Computed values

r2SCAN predicts that ZrAl$_4$C$_4$ (P-3m1, trigonal) has a bulk elastic modulus of 185 GPa.
r2SCAN gives HfV$_2$S$_4$ (P2/m, monoclinic) a maximum local magnetic moment of 2.23 μB, a μ_0M_s of 0.00 T, an absolute DOS spin polarization at E$_F$ of 0.0 % and an energy gain of the FM state over the most stable alternative spin configuration of -238 meV per magnetic atom.
HSE06 predicts that Sr$_2$NbMoO$_6$ (P2$_1$/c, monoclinic) has a calculated minimum direct band gap of 1.66 eV and a density of 5.92 g/cm³.
r2SCAN+U predicts that K2Ni3F12 (P-4m2) has a density of 3.46 g/cm³, an E$_{compound}$ − E$_{competing}$ phases of 113 meV per atom and an electronic DOS g(E$_F$) of 0.46 per eV per atom.
PBE gives Be$_4$SiB$_4$ (Cc, monoclinic) an atomic volume of 8.0 Å3/atom.
r2SCAN predicts that NiSb3 (Im-3) has a ΔE$_f$ of -0.13 eV/atom.
r2SCANh gives BaSrScOsO$_6$ (F-43m, cubic) a total magnetic moment per atom of 0.00 μB/atom.
r2SCAN+U gives zircon-type ScVO4 (I41/amd) a density of 3.77 g/cm³ and an E$_{compound}$ − E$_{competing}$ phases of -54 meV per atom. As measured, it has a density of 3600 kg/m³.
PBE gives Ba$_2$ZnP$_2$ (Ibam, orthorhombic) a total magnetic moment per atom of 0.00 μB/atom.
r2SCAN predicts that Ca4NiCo2O9 (P1) has a maximum local magnetic moment of 2.74 μB, a μ_0M_s of 0.00 T and an energy gain of the FM state over the most stable alternative spin configuration of -6 meV per magnetic atom.
r2SCAN+rVV10 gives Cs$_6$Cu$_3$Cl$_{10}$ (C2, monoclinic) a maximum local magnetic moment of 0.33 μB, a μ_0M_s of 0.02 T, an absolute DOS spin polarization at E$_F$ of 98 % and an energy gain of the FM state over the most stable alternative spin configuration of 9 meV per magnetic atom.
PBE gives MgSeO3 (P213) a calculated minimum direct band gap of 4.36 eV.
PBE gives SrLuCuS3 (Cmcm) a ΔE$_f$ of -1.67 eV/atom.
r2SCAN predicts that strontium magnesium niobate (Sr$_3$MgNb$_2$O$_9$) (P-3m1, trigonal) has a ΔE$_f$ of -3.21 eV/atom.
r2SCAN gives MnP-type RhSb a total magnetic moment per atom of 0.00 μB/atom.
HSE06 predicts that CsKNiP2 (Cmcm) has a calculated minimum direct band gap of 1.99 eV.
G0W0 with the Bethe-Salpeter equation (from r2SCAN) gives Cs$_2$HBr (P4/mmm, tetragonal) a lowest G₀W₀-BSE excitation energy at Q = 0 of 5.03 eV and a calculated electron–hole binding energy counted in the optical gap E$_{opt}$ of 0.77 eV.
r2SCAN gives Th$_3$IrPt$_2$Al$_3$ (P-62m, hexagonal) a density of 11.84 g/cm³, an E$_{compound}$ − E$_{competing}$ phases of -8 meV per atom, a cohesive energy E$_c$ of 6.35 eV/atom and an electronic DOS g(E$_F$) of 0.65 per eV per atom.
HSE06 gives CaYRh (Pnma) a calculated band gap of 0.00 eV.
r2SCAN gives Be(BF4)2 (P-4) a ΔE$_f$ of -3.10 eV/atom.
r2SCAN+rVV10 gives TlB$_3$O$_6$ (C2, monoclinic) a bulk elastic modulus of 56 GPa.
PBEsol, at 300 K with vibrations gives NaAgTe (P4/nmm) a PBEsol volume at 300 K including vibrational effects of 25.58 Å3/atom.
a learned potential, on a structure that the potential relaxed and DFT didn't predicts that Sm$_3$Lu$_3$MoTe$_2$ (P-62m, hexagonal) has a MLIP-relaxed volume (no DFT relaxation) of 27.17 Å3/atom, an E$_f$ (MLIP energy and geometry, not DFT-relaxed) of -0.718 eV/atom and a MLIP energy above competing phases (MLIP-relaxed structure, no DFT relaxation) of 134 meV per atom.
r2SCAN+U predicts that Co$_2$VO$_4$(AsO$_4$) (Amm2, orthorhombic) has a density of 4.44 g/cm³ and an E$_{compound}$ − E$_{competing}$ phases of 50 meV per atom.